Computed values

GAM predicts that ZrNi2Si2 (#139) (-2.25% (110) biaxial strain) (remark: without LO-TO splitting) has a highest Γ-point phonon frequency of 602 1/cm.